With DD-r²SCANH+SOC, we obtain for Rb$_2$Po (No. 139) a computed electronic band gap of 2.53 eV.